DFT results

- WO3 [P21/c], Y on W's site: r2SCAN with HSE06 band edges (remark: a further charge may be stable) highest stable charge -1 e, lowest stable charge -3 e
- GaAl3P4 [P-43m], Na_{i} defect, atomically ordered alloy: r2SCAN with HSE06 band edges (remark: a lower state may be missing) highest stable charge 1 e, lowest stable charge 0.00 e
- MgZnSe2 [P-4m2], Er_{Zn} defect, atomically ordered alloy: r2SCAN+rVV10 with HSE06 band edges (remark: this method missed its lab check) highest stable charge 1 e, lowest stable charge 0.00 e
- rhombohedral LaAlO3 [R-3c], interstitial Au: DFT-HSE06 (remark: a further charge may be stable; a lower state may be missing; this method missed its lab check) highest stable charge 3 e
- MgZnO2 [Pmc21], Cl_{i} defect, atomically ordered alloy: DD-RSH-CAM (remark: a lower state may be missing; a further charge may be stable; the guest may have taken a host atom's site; this method missed its lab check) highest stable charge 1 e, lowest stable charge -1 e
- tetragonal perovskite PbTiO3, substitutional vanadium impurity at the Ti site: DFT-HSE06 (remark: this method missed its lab check) highest stable charge 1 e, lowest stable charge -1 e
- InAl3As4 [P-43m], Na_{In} defect, atomically ordered alloy: DFT-HSE06 (remark: a further charge may be stable) highest stable charge 0.00 e, lowest stable charge -2 e
- Mg3CdTe4 [P-43m], Pt_{i} defect, atomically ordered alloy: DFT-HSE06 (remark: a lower state may be missing; a charge may not be stable; this method missed its lab check) highest stable charge 2 e